DFT results

With DFT-PBEsol, we obtain for barium iridium palladium oxide (BaIrPdO$_6$) (P312, trigonal) (-2.4% biaxial strain in the (0001) plane, other dimensions held) (remark: without LO-TO splitting) a highest optical phonon frequency at Γ of 693 cm^-1.
Calculations on strontium zinc silicide (SrZnSi) (I4$_1$md, tetragonal) with PET-MAD-S 1.6 (machine-learned potential) yield a Hill shear modulus of 38.17 GPa, an E$_{VRH}$ of 92.59 GPa, a c$_{11}$ of 94.38 GPa, a c$_{12}$ of 33.41 GPa, a c$_{13}$ of 24.58 GPa and a c$_{33}$ of 132.9 GPa.
With DFT-r2SCAN, we obtain for intermetallic TiRhCu$_2$ (I4/mmm, tetragonal) an electrical resistivity at 300 K of 20 uOhm cm.
With DFT-PBEsol, we obtain for monoclinic Ga$_2$S$_3$ (+1.2% biaxial strain in the (001) plane) an ε$_s$ of 10. When unstrained Ga2S3 (γ, F-43m) is measured, the static permittivity is 7.5 (298 K, infrared reflectivity).